* Mg20BeSe20S in P1: HSEsol net moment 0.0 μB per atom
* SiSe in #63: HSE06+D3 volume 23 Å³ per atom
* MnFe5Al2 (102) surface in #115: r2SCAN surface energy 1.9 J/m²
* Ca3Y7Ge6 in #149: r2SCAN bulk modulus 63 GPa